First-principles data

We ran r2SCAN with spin–orbit coupling on n-type conduction in orthorhombic Bi3 Sr2 [#52] (remark: The undoped crystal's own electrons and holes change the coefficient by 10 μV/K or more up to 10²¹ per cm³ at 300 K, up to 10²¹ at 600 K and up to 10²¹ at 900 K, and the second set's often at heavier doping and lower temperature too. Those values hang on the overlap, and on giving electrons and holes the same relaxation time. r2SCAN can close a real gap. HSE06 gives these bands no gap) and found that its Seebeck coefficient at 300 K (doping 1e+18 per cm³) is -8 μV/K, its Seebeck coefficient at 300 K (doping 1e+19 per cm³) is -8 μV/K, its Seebeck coefficient at 300 K (doping 1e+20 per cm³) is -8 μV/K and its Seebeck coefficient at 300 K (doping 1e+21 per cm³) is -6 μV/K.